- Ca2OsGaO6 in No. 225: r²SCAN (remark: not the ground state) magnetic moment per atom 0.3 μB per atom